Computed values

HSE06 gives Ga2IrSr2 (010) [C2/m] (4.3 Å thick) a work function of 2.1 eV.
BLYP predicts that I substituting for Se (ISe) (site 3 of 4) in a sheet of PtSSe (1 out of 12) (remark: doubtful) has a work function of 4.3 eV.
r²SCAN-L gives NbZrO4 (001) [C2/m] (6.4 Å thick) (remark: doubtful: a missing or small moment may come from starting with too little spin, or none) a work function of 2.1 eV.
HSE03 predicts that a (001) film of Ag4Cu5 (about 12 Å thick ({531} on the underlying cubic axes), with Al for the outermost Ag) has a work function of 4.3 eV.
r2SCAN predicts that a slab cut parallel to the (11-20) plane of IrLaAs2 (≈10-Å-thick layer with the outermost La substituted by Y, indices in the ordered crystal's lattice basis) has a work function of 4.1 eV.
PBEsol gives Ga2Mg6N (111) [Fm-3m] (9.9 Å thick) a work function of 3.8 eV.
HSE06 gives Bi2In2Ca (10-10) [P63/mmc] (8.0 Å thick) a work function of 3.9 eV.
HLE17 gives ZnNi2Mn (100) [I4/mmm] (7.5 Å thick) a work function of 4.6 eV.
vdW-DF-C09 predicts that RuTi3Zr2N6 (010) [C2/m] (4.6 Å thick) has a work function of 3.1 eV.
PBEsol gives Ag3Pd5 (110) [Fmmm] (6.8 Å thick) a work function of 5.1 eV.
r2SCAN predicts that Ag2Ba (11-20) [P6/mmm] (9.6 Å thick) has a work function of 2.9 eV.
HSE06 predicts that a slab cut parallel to the (001) plane of BiSc3Te2 (≈12-Å-thick layer with the outermost Te substituted by Se, indices in the ordered crystal's lattice basis) has a work function of 3.0 eV.
PBEsol gives Sn2VBaF8 (110) [P-1] (10.4 Å thick) (remark: doubtful) a work function of 3.6 eV.
optB86b-vdW gives the (110) surface of V2MoMn [Fm-3m] (10.4 Å film) a work function of 4.8 eV.
HSE06 gives a slab cut parallel to the (110) plane of CoMo4Ta5 (approximately 9 Å thick, with Ni on the outermost Co sites) a work function of 4.8 eV.
EV93 predicts that a slab cut parallel to the (110) plane of Cu3RuY4 (roughly 7 angstroms thick) has a work function of 2.9 eV.
r2SCAN gives Ag3MnS4 (100) [I-42m] (8.4 Å thick) a work function of 5.8 eV.
r2SCAN predicts that Sn6Cu3Co (001) [P21/c] (13.7 Å thick) has a work function of 4.3 eV.
HISS predicts that PtIr2 (0001) [P-3m1] (6.7 Å thick) has a work function of 5.5 eV.
PBEsol gives CoZrGe (001) [Pnma] (7.1 Å thick) a work function of 3.7 eV.
r2SCAN gives Ag3Ca3AsSb2 (10-10) [P-62m] (6.3 Å thick) (remark: doubtful) a work function of 3.3 eV.
PBEsol gives the (11-20) surface of K2MgCoH6 [P-3m1] (11.5 Å film) a work function of 2.5 eV.
LDA gives Pt2Rh (001) [I41/amd] (11.6 Å thick) a work function of 5.8 eV.
TASK predicts that a slab cut parallel to the (10-11) plane of W3Te4 (approximately 14 Å thick, with S on the outermost Te sites) has a work function of 4.7 eV.